Pca21-phase ZrO2 with yttrium on 6.25% of its cation sites, 1.56% of its O sites vacant to compensate and a further 3.12% vacant without compensation, cell relaxed to zero stress, single Zr30Y2O61 SQS, lowest-energy polarization inversion path found with no imposed uniformity, 32 f.u. by HSE06 on r²SCAN+rVV10 geometries (remark: the saddle is unconfirmed) -> calculated band gap E_g (at the transition state) 1.75 eV